Sr$_{2}$IrCd (#8), biaxially strained by +2.25% in the (001) plane / PBEsol (remark: without LO-TO splitting) / highest optical phonon frequency at Γ 162 cm⁻¹
LiLu2RuO6 (P21/c), -2.4% uniaxial strain along [010], other dimensions held / PET-OMat-S (machine-learned potential) (remark: without LO-TO splitting) / highest optical phonon frequency at Γ 678 cm⁻¹
MgTlO$_{6}$I (#149), at 12 GPa / r2SCAN (remark: without LO-TO splitting) / highest optical phonon frequency at Γ 768 cm⁻¹
Y$_{6}$InBiO$_{2}$ (#225), +1% [110] uniaxial strain, lateral dimensions fixed / r2SCAN (remark: without LO-TO splitting) / highest optical phonon frequency at Γ 355 cm⁻¹
Pt$_{2}$AgAu$_{5}$ (#139), -2% [110] uniaxial strain / PBEsol (remark: without LO-TO splitting) / highest optical phonon frequency at Γ 179 cm⁻¹
HfZrMoCu (#216) / PBEsol (remark: without LO-TO splitting) / highest optical phonon frequency at Γ 198 cm⁻¹
Sc$_{2}$Se (#186), lattice fixed to that of Sc$_{2}$S / HSE06 (remark: without LO-TO splitting) / highest optical phonon frequency at Γ 282 cm⁻¹
BaTiP$_{2}$S$_{8}$ (#147), biaxially strained by +3% in the (0001) plane / r2SCAN (remark: without LO-TO splitting) / highest optical phonon frequency at Γ 607 cm⁻¹
NbVB$_{2}$ (#26) / PET-OMat-S (machine-learned potential) (remark: without LO-TO splitting) / highest optical phonon frequency at Γ 718 cm⁻¹
NiCuIn (Imma) / SevenNet-0 (machine-learned potential) (remark: without LO-TO splitting) / highest optical phonon frequency at Γ 297 cm⁻¹
ZrWSe$_{2}$Te$_{2}$ (#156) / r²SCAN+rVV10 (remark: without LO-TO splitting) / highest optical phonon frequency at Γ 270 cm⁻¹
CaInAuAl (#36) / PBEsol (remark: without LO-TO splitting) / highest optical phonon frequency at Γ 272 cm⁻¹
ZrTiGe$_{2}$O$_{8}$ (#71), at 5 GPa / HSE06 (remark: without LO-TO splitting) / highest optical phonon frequency at Γ 868 cm⁻¹
NaIrS$_{2}$ (#164) / PBEsol (remark: without LO-TO splitting) / highest optical phonon frequency at Γ 343 cm⁻¹
HfZrSnS6 (R3) / r²SCAN+D3(BJ) (remark: without LO-TO splitting) / highest optical phonon frequency at Γ 332 cm⁻¹
AuCuAsO$_{4}$ (#82) / r2SCAN (remark: without LO-TO splitting) / highest optical phonon frequency at Γ 745 cm⁻¹
InAl$_{3}$PAs$_{3}$ (#25) / r²SCAN+D3(BJ)-ATM (remark: without LO-TO splitting) / highest optical phonon frequency at Γ 425 cm⁻¹
GaAl4As2Bi3 (I-4m2) / PBEsol (remark: without LO-TO splitting) / highest optical phonon frequency at Γ 331 cm⁻¹
CaPd$_{2}$Zn$_{2}$ (#139) / PET-OMat-S (machine-learned potential) (remark: without LO-TO splitting) / highest optical phonon frequency at Γ 183 cm⁻¹
Au$_{3}$AgZn$_{2}$ (#123) / HSE06 (remark: doubtful: it relaxed to a cell whose proportions differ from the given one's by over 8%; without LO-TO splitting) / highest optical phonon frequency at Γ 154 cm⁻¹
MgSbTe$_{2}$Br (#12) / r2SCAN (remark: without LO-TO splitting) / highest optical phonon frequency at Γ 237 cm⁻¹
RhCu$_{3}$Al$_{4}$ (#123) / PBEsol (remark: without LO-TO splitting) / highest optical phonon frequency at Γ 367 cm⁻¹
Bi$_{2}$InO$_{4}$F (#12) / SevenNet-0 (machine-learned potential) (remark: without LO-TO splitting) / highest optical phonon frequency at Γ 477 cm⁻¹
ZnBe$_{4}$S$_{2}$Se$_{3}$ (#44) / r2SCAN (remark: without LO-TO splitting) / highest optical phonon frequency at Γ 609 cm⁻¹
TaO$_{2}$At (#63) / rVV10 (remark: without LO-TO splitting) / highest optical phonon frequency at Γ 729 cm⁻¹
Ba$_{3}$NiO$_{4}$ (#167) / MACE-MPA-0+D3(BJ) (machine-learned potential) (remark: without LO-TO splitting) / highest optical phonon frequency at Γ 474 cm⁻¹
OsRuFe2P8 (C2/m), -1% uniaxial strain along [001] / r2SCAN (remark: without LO-TO splitting) / highest optical phonon frequency at Γ 511 cm⁻¹
Ca$_{2}$AuBi (#225), -2.25% biaxial (001) strain at constant perpendicular cell length / SOGGA (remark: without LO-TO splitting) / highest optical phonon frequency at Γ 194 cm⁻¹
Mn$_{2}$CoZn (#99) / PET-OMat-S (machine-learned potential) (remark: without LO-TO splitting) / highest optical phonon frequency at Γ 249 cm⁻¹
InGa4Al2P7 (R3m) / PBEsol (remark: without LO-TO splitting) / highest optical phonon frequency at Γ 463 cm⁻¹
inverse spinel iron(II,III) oxide, +3% [001] uniaxial strain / r2SCAN (remark: without LO-TO splitting) / highest optical phonon frequency at Γ 610 cm⁻¹; vs lab value: unstrained Fe3O4 (magnetite, Fd-3m): highest zone-centre phonon 664.9 cm⁻¹ (A1g Raman mode, Lorentzian fit, Raman spectroscopy)
Zr$_{2}$SnS$_{5}$Te (#1) / PET-MAD-S 1.6+D3(BJ) (machine-learned potential) (remark: without LO-TO splitting) / highest optical phonon frequency at Γ 325 cm⁻¹